First-principles data

crystal & space group & method & result \\
\hline
orthorhombic Ba$_{4}$ZnGa$_{3}$ & Pmm2 & r2SCAN & 5d-projected local density of states at the Fermi level per eV per barium atom 0.86; 3d-projected local density of states at the Fermi level per eV per zinc atom 0.011; 4s-projected local density of states at the Fermi level per eV per gallium atom 0.022; 4p-projected local density of states at the Fermi level per eV per gallium atom 0.67 \\
hexagonal ZrIrSn & P$\bar{6}$2c & r2SCAN & 4d-projected local density of states at the Fermi level per eV per zirconium atom 0.59; 5d-projected local density of states at the Fermi level per eV per iridium atom 0.31; 5s-projected local density of states at the Fermi level per eV per tin atom 0.016; 5p-projected local density of states at the Fermi level per eV per tin atom 0.20 \\
Hf4RhAl & I422 & r2SCAN & 5d-projected local density of states at the Fermi level per eV per hafnium atom 0.69; 4d-projected local density of states at the Fermi level per eV per rhodium atom 0.31; 3p-projected local density of states at the Fermi level per eV per aluminum atom 0.24 \\
triclinic Hg$_{2}$TaV$_{2}$S$_{6}$ & P$\bar{1}$ & r2SCAN+rVV10 & 5d-projected local density of states at the Fermi level per eV per mercury atom 0.005; 5d-projected local density of states at the Fermi level per eV per tantalum atom 0.096; 3d-projected local density of states at the Fermi level per eV per vanadium atom 1.07; 3p-projected local density of states at the Fermi level per eV per sulfur atom 0.15 \\
tetragonal FeNi$_{14}$Sb & P4/mmm & r2SCAN & 3d-projected local density of states at the Fermi level per eV per iron atom 0.45; 3d-projected local density of states at the Fermi level per eV per nickel atom 1.23; 5s-projected local density of states at the Fermi level per eV per antimony atom 0.065; 5p-projected local density of states at the Fermi level per eV per antimony atom 0.22 \\
ScIr2Ga2 & P4/mbm & r2SCAN & 3d-projected local density of states at the Fermi level per eV per scandium atom 0.74; 5d-projected local density of states at the Fermi level per eV per iridium atom 0.33; 4s-projected local density of states at the Fermi level per eV per gallium atom 0.017; 4p-projected local density of states at the Fermi level per eV per gallium atom 0.19 \\
orthorhombic CoAl$_{4}$ & Cmmm & r2SCAN & 3d-projected local density of states at the Fermi level per eV per cobalt atom 0.26; 3p-projected local density of states at the Fermi level per eV per aluminum atom 0.15 \\
monoclinic Mo$_{2}$Cr$_{4}$Al$_{3}$C$_{3}$ & C2/c & r2SCAN & 4d-projected local density of states at the Fermi level per eV per molybdenum atom 0.61; 3d-projected local density of states at the Fermi level per eV per chromium atom 0.87; 3p-projected local density of states at the Fermi level per eV per aluminum atom 0.074; 2p-projected local density of states at the Fermi level per eV per carbon atom 0.073 \\
hexagonal Mg$_{3}$In$_{3}$Sn & P6$_{3}$/m & r2SCAN & 5s-projected local density of states at the Fermi level per eV per indium atom 0.14; 5p-projected local density of states at the Fermi level per eV per indium atom 0.43; 5s-projected local density of states at the Fermi level per eV per tin atom 0.10; 5p-projected local density of states at the Fermi level per eV per tin atom 0.47 \\
rhombohedral Sr$_{3}$La$_{3}$YTe$_{8}$ & R$\bar{3}$m & r2SCAN+rVV10 & 4d-projected local density of states at the Fermi level per eV per strontium atom 0.33; 5d-projected local density of states at the Fermi level per eV per lanthanum atom 0.98; 4f-projected local density of states at the Fermi level per eV per lanthanum atom 0.12; 4d-projected local density of states at the Fermi level per eV per yttrium atom 0.38; 5s-projected local density of states at the Fermi level per eV per tellurium atom 0.002; 5p-projected local density of states at the Fermi level per eV per tellurium atom 0.047 \\
orthorhombic LaMgCu$_{10}$ & Pmmm & r2SCAN & 5d-projected local density of states at the Fermi level per eV per lanthanum atom 1.00; 4f-projected local density of states at the Fermi level per eV per lanthanum atom 0.093; 3d-projected local density of states at the Fermi level per eV per copper atom 0.10 \\
TiSbS2 & C2/c & r2SCAN & 3d-projected local density of states at the Fermi level per eV per titanium atom 1.18; 5s-projected local density of states at the Fermi level per eV per antimony atom 0.045; 5p-projected local density of states at the Fermi level per eV per antimony atom 0.46; 3p-projected local density of states at the Fermi level per eV per sulfur atom 0.11 \\
La8SbP3Te4 & R-3m & r2SCAN+rVV10 & 5p-projected local density of states at the Fermi level per eV per tellurium atom 0.070 \\
orthorhombic Y$_{3}$Pd$_{2}$Ag$_{2}$ & Cmmm & r2SCAN & 4d-projected local density of states at the Fermi level per eV per yttrium atom 0.88; 4d-projected local density of states at the Fermi level per eV per palladium atom 0.12; 4d-projected local density of states at the Fermi level per eV per silver atom 0.054 \\
tetragonal NiIr$_{2}$Ga$_{3}$ & P4/mmm & r2SCAN & 3d-projected local density of states at the Fermi level per eV per nickel atom 0.55; 5d-projected local density of states at the Fermi level per eV per iridium atom 0.28; 4s-projected local density of states at the Fermi level per eV per gallium atom 0.061; 4p-projected local density of states at the Fermi level per eV per gallium atom 0.13 \\
hexagonal Sc$_{3}$AgGa$_{5}$ & P$\bar{6}$2m & r2SCAN & 3d-projected local density of states at the Fermi level per eV per scandium atom 0.73; 4d-projected local density of states at the Fermi level per eV per silver atom 0.12; 4s-projected local density of states at the Fermi level per eV per gallium atom 0.093; 4p-projected local density of states at the Fermi level per eV per gallium atom 0.21 \\
orthorhombic Cu$_{6}$TaO$_{8}$ & F222 & r2SCAN+U & 3d-projected local density of states at the Fermi level per eV per copper atom 0.086; 5d-projected local density of states at the Fermi level per eV per tantalum atom 0.013; 2p-projected local density of states at the Fermi level per eV per oxygen atom 0.024 \\
orthorhombic Ca$_{3}$Ni$_{2}$Ga$_{3}$ & Cmcm & r2SCAN & 3d-projected local density of states at the Fermi level per eV per calcium atom 0.29; 3d-projected local density of states at the Fermi level per eV per nickel atom 0.42; 4s-projected local density of states at the Fermi level per eV per gallium atom 0.035; 4p-projected local density of states at the Fermi level per eV per gallium atom 0.54 \\
Cu2ZnGeTe4 & I-4 & r2SCAN+rVV10 & 3d-projected local density of states at the Fermi level per eV per copper atom 0.012; 3d-projected local density of states at the Fermi level per eV per zinc atom 0.001; 4s-projected local density of states at the Fermi level per eV per germanium atom 0.004; 4p-projected local density of states at the Fermi level per eV per germanium atom 0.001; 5s-projected local density of states at the Fermi level per eV per tellurium atom 0.00; 5p-projected local density of states at the Fermi level per eV per tellurium atom 0.017 \\
tetragonal La$_{9}$MgIn$_{2}$ & P4/mmm & r2SCAN & 5d-projected local density of states at the Fermi level per eV per lanthanum atom 1.14; 4f-projected local density of states at the Fermi level per eV per lanthanum atom 0.11; 5s-projected local density of states at the Fermi level per eV per indium atom 0.013; 5p-projected local density of states at the Fermi level per eV per indium atom 0.41 \\
La5Rh3Ga2 & I213 & r2SCAN & 5d-projected local density of states at the Fermi level per eV per lanthanum atom 1.15; 4f-projected local density of states at the Fermi level per eV per lanthanum atom 0.14; 4d-projected local density of states at the Fermi level per eV per rhodium atom 0.43; 4s-projected local density of states at the Fermi level per eV per gallium atom 0.042; 4p-projected local density of states at the Fermi level per eV per gallium atom 0.80 \\
Pt7GaGe2Bi2 & I4/mmm & r2SCAN & 5d-projected local density of states at the Fermi level per eV per platinum atom 0.40; 4s-projected local density of states at the Fermi level per eV per gallium atom 0.22; 4p-projected local density of states at the Fermi level per eV per gallium atom 0.20; 4s-projected local density of states at the Fermi level per eV per germanium atom 0.056; 4p-projected local density of states at the Fermi level per eV per germanium atom 0.50; 6s-projected local density of states at the Fermi level per eV per bismuth atom 0.051 \\
monoclinic Na$_{2}$FeRuO$_{6}$ & P2$_{1}$/c & r2SCAN+U & 3d-projected local density of states at the Fermi level per eV per iron atom 0.086; 4d-projected local density of states at the Fermi level per eV per ruthenium atom 0.95; 2p-projected local density of states at the Fermi level per eV per oxygen atom 0.26 \\
RbLi4Ag3Cl12 & Im-3 & r2SCAN & 4d-projected local density of states at the Fermi level per eV per silver atom 1.32; 3p-projected local density of states at the Fermi level per eV per chlorine atom 0.88 \\
rhombohedral LaSc$_{2}$Ag$_{2}$Sn$_{2}$ & R$\bar{3}$m & r2SCAN & 5d-projected local density of states at the Fermi level per eV per lanthanum atom 1.05; 4f-projected local density of states at the Fermi level per eV per lanthanum atom 0.057; 3d-projected local density of states at the Fermi level per eV per scandium atom 1.11; 4d-projected local density of states at the Fermi level per eV per silver atom 0.058; 5s-projected local density of states at the Fermi level per eV per tin atom 0.010; 5p-projected local density of states at the Fermi level per eV per tin atom 0.12 \\
orthorhombic BaMg$_{3}$ & Cmcm & r2SCAN & 5d-projected local density of states at the Fermi level per eV per barium atom 1.11 \\
AgAu3Ga2 & C2/c & r2SCAN & 4d-projected local density of states at the Fermi level per eV per silver atom 0.048; 5d-projected local density of states at the Fermi level per eV per gold atom 0.079; 4s-projected local density of states at the Fermi level per eV per gallium atom 0.092; 4p-projected local density of states at the Fermi level per eV per gallium atom 0.36 \\
Sr4PdPt2 & Cm & r2SCAN & 4d-projected local density of states at the Fermi level per eV per strontium atom 0.36; 4d-projected local density of states at the Fermi level per eV per palladium atom 0.063; 5d-projected local density of states at the Fermi level per eV per platinum atom 0.10 \\
spinel CuRh$_{2}$S$_{4}$ & - & r2SCAN & 3d-projected local density of states at the Fermi level per eV per copper atom 0.73; 4d-projected local density of states at the Fermi level per eV per rhodium atom 0.66; 3p-projected local density of states at the Fermi level per eV per sulfur atom 0.77 \\
orthorhombic V$_{12}$Al$_{3}$Sb & Pmmm & r2SCAN & 3d-projected local density of states at the Fermi level per eV per vanadium atom 1.40; 3p-projected local density of states at the Fermi level per eV per aluminum atom 0.32; 5s-projected local density of states at the Fermi level per eV per antimony atom 0.017; 5p-projected local density of states at the Fermi level per eV per antimony atom 0.14 \\
hexagonal YNi$_{3}$AlB & P6/mmm & r2SCAN & 4d-projected local density of states at the Fermi level per eV per yttrium atom 0.66; 3d-projected local density of states at the Fermi level per eV per nickel atom 0.65; 3p-projected local density of states at the Fermi level per eV per aluminum atom 0.31; 2p-projected local density of states at the Fermi level per eV per boron atom 0.33 \\
ScTaPt6 & P4/mmm & r2SCAN & 3d-projected local density of states at the Fermi level per eV per scandium atom 0.028; 5d-projected local density of states at the Fermi level per eV per tantalum atom 0.34; 5d-projected local density of states at the Fermi level per eV per platinum atom 0.040 \\